{"compound": "bare Ru(0001)", "system": "C atom (in C4H12N2Ti; bonded to 3 H and N; one of 4 alike) of the adsorbed product of the step Ti(NMe2)3* → Ti(NMe2)2* + NMe2* (earlier: Ti(NMe2)4 dissociates at its bond to NMe2), coverage 0.99 per nm²", "method": "RPBE ΔSCF on r2SCAN+rVV10 geometries", "remark": "its lab check passed, but had no case like this; the product may have lower forms", "core-level C 1s binding energy (from the Fermi level, calibrated to one measured line) [eV]": 285.35}